Compound  System  Theory  Remark  Initial-state Zn 1s core-level binding energy shift relative to the Zn average in the defect-free film [eV]  Initial-state Zn 1s core-level binding energy shift relative to the same atom in the defect-free structure [eV]
a-InGaZnO₄ at a low density of 5.24 g/cm³  Zn atom (bonded to 4 O; 2.37 Å from the defect) at interstitial H (charge -1; as a hydroxyl; nearest metals Zn at 2.4 Å, Zn at 2.4 Å, Ga at 2.7 Å, In at 3.0 Å and Zn at 3.4 Å)  r²SCAN  not checked against measurements; a learned potential made the glass; metals trap two of the electrons, and in HSE06 such forms are almost never as stable as charge +1; includes a lasting rearrangement of the glass; without the cell's charged background, about 0.2 eV higher per unit of positive charge; with the core hole its sign may differ  -0.55  -0.37